DFT results

GGA-PBEsol gives Zn2SO (space group Pm) an enthalpy of formation of -1.08 eV atom⁻¹.
GGA-PBEsol predicts that Mg₄ZnCdS₆ (space group C2/m) (pressurized to 15 GPa) (remark: without LO-TO splitting) has an ω_max(Γ) of 432 1/cm.